Computed values

* RbBrO<sub>3</sub> [No. 160]: r2SCAN meta-GGA electronic permittivity by r2SCAN 2.73